Computed values

F6 Rb2 Tc1 (#164), neutral Tc self-interstitial (Tcᵢ), 27-site supercell | HSE06 (remark: doubtful: the average over energy may be far from the value at the Fermi level itself, and can even change the other way) | electronic DOS in a window of about ±0.4 eV centered on the Fermi energy 0.224 states/eV per atom
NiZnAl4 (Fddd) | HSE06 | electronic DOS in a window of about ±0.4 eV centered on the Fermi energy 0.251 states/eV per atom
Al10 Co1 Cu1 W4 (#123), substitutional Re impurity at the W site (ReW) (next to 8 Al and 4 Cu), doped with 25% rhenium | vdW-DF-cx | electronic DOS in a window of about ±0.4 eV centered on the Fermi energy 0.426 states/eV per atom | spin polarisation in the vicinity of the Fermi level -21.53 % | net spin magnetization integrated over the cell 1.695 Bohr magnetons | largest single-site spin moment (m_max) 1.086 Bohr magnetons
La7Bi3N2 (I4/mmm) | PBEsol | electronic DOS in a window of about ±0.4 eV centered on the Fermi energy 0.780 states/eV per atom
2H-NbS₂, substitutional Ga impurity at the Nb site (GaNb), 1/8 substitution | r2SCAN-L (remark: doubtful: the cells may differ in a second way, such as a distortion that only some of them made, so their differences needn't come from the stated change) | electronic DOS in a window of about ±0.4 eV centered on the Fermi energy 0.575 states/eV per atom
Sc4Cr2MnReC2Si4 (P1) | r2SCAN (remark: doubtful) | electronic DOS in a window of about ±0.4 eV centered on the Fermi energy 0.445 states/eV per atom | spin polarisation in the vicinity of the Fermi level -4.07 % | largest single-site spin moment (m_max) 2.262 Bohr magnetons | ΔE_mix vs. Cm Sc₂CrMnCSi₂ and Cm Sc₂CrReCSi₂ -4.630 meV per atom
In1 Ni3 Se2 Sn1 (#166) | r2SCAN-L | electronic DOS in a window of about ±0.4 eV centered on the Fermi energy 0.519 states/eV per atom
Ge3 Y5 (#193) | N12 | electronic DOS in a window of about ±0.4 eV centered on the Fermi energy 0.665 states/eV per atom
Cu1 Ga1 Mn4 Se8 (#119) | v2-sregTM | electronic DOS in a window of about ±0.4 eV centered on the Fermi energy 0.407 states/eV per atom | spin polarisation in the vicinity of the Fermi level 79.82 % | largest single-site spin moment (m_max) 3.857 Bohr magnetons
Hf3Fe8Ga (Cm), neutral Hf vacancy (next to 12 Fe, 3 Ga and 1 Hf), 36-atom cell | r2SCAN | electronic DOS in a window of about ±0.4 eV centered on the Fermi energy 0.600 states/eV per atom | spin polarisation in the vicinity of the Fermi level -22.12 % | net spin magnetization integrated over the cell 49.49 Bohr magnetons | largest single-site spin moment (m_max) 2.576 Bohr magnetons
Co5 Ni3 Si4 (#6), neutral Si vacancy (VSi) (site 4 of 4), 24-site supercell | r2SCAN | electronic DOS in a window of about ±0.4 eV centered on the Fermi energy 0.592 states/eV per atom | spin polarisation in the vicinity of the Fermi level -38.99 % | net spin magnetization integrated over the cell 11.02 Bohr magnetons | largest single-site spin moment (m_max) 1.419 Bohr magnetons
Hf2Nb2CN3 (P2/m) | HSE06 | electronic DOS in a window of about ±0.4 eV centered on the Fermi energy 0.309 states/eV per atom
Au1 Mo1 V2 (#123), substitutional Hg impurity at the Au site (Hg_Au), 1/8 substitution | HSE12s | electronic DOS in a window of about ±0.4 eV centered on the Fermi energy 0.837 states/eV per atom
Ga3 Mn2 (#83) | r2SCAN+rVV10 | electronic DOS in a window of about ±0.4 eV centered on the Fermi energy 0.423 states/eV per atom | spin polarisation in the vicinity of the Fermi level -14.98 % | largest single-site spin moment (m_max) 3.261 Bohr magnetons
Al1 C2 Ta1 Ti2 (#164), substitutional P impurity at the C site (PC) (next to 3 Ta and 3 Ti), 1/16 substitution | SOGGA11 | electronic DOS in a window of about ±0.4 eV centered on the Fermi energy 0.364 states/eV per atom
SrAg3Ga9 (P-1) | HSE12s | electronic DOS in a window of about ±0.4 eV centered on the Fermi energy 0.295 states/eV per atom
Fe1 Pt1 Rh2 (#123) | r2SCAN+rVV10 | electronic DOS in a window of about ±0.4 eV centered on the Fermi energy 0.709 states/eV per atom | spin polarisation in the vicinity of the Fermi level 8.69 % | largest single-site spin moment (m_max) 3.438 Bohr magnetons
W3MoGeSi7 (Imm2), Nb substituting for W (next to 1 Ge and 9 Si), 1 in 9 | r2SCAN | electronic DOS in a window of about ±0.4 eV centered on the Fermi energy 0.171 states/eV per atom
Au7 Pd2 (#162) | revTPSS | electronic DOS in a window of about ±0.4 eV centered on the Fermi energy 0.392 states/eV per atom
Mg2Ir5CuB2 (P4/mbm), Pt substituting for Ir (4-fold site), 1 in 20 | PBEsol (remark: doubtful) | electronic DOS in a window of about ±0.4 eV centered on the Fermi energy 0.478 states/eV per atom
Nb6Si3S3TeSe2 (P31m) | SCAN+rVV10 | electronic DOS in a window of about ±0.4 eV centered on the Fermi energy 0.388 states/eV per atom
C4 Hf2 Nb1 Si1 (#26) | PBEsol | electronic DOS in a window of about ±0.4 eV centered on the Fermi energy 0.326 states/eV per atom
Ca3 Ge3 Pt2 (#11) | PBEsol | electronic DOS in a window of about ±0.4 eV centered on the Fermi energy 0.500 states/eV per atom
Ag1 Cu6 Ir1 (#123), neutral Ag vacancy (VAg), 32-site supercell | PBEsol | electronic DOS in a window of about ±0.4 eV centered on the Fermi energy 0.661 states/eV per atom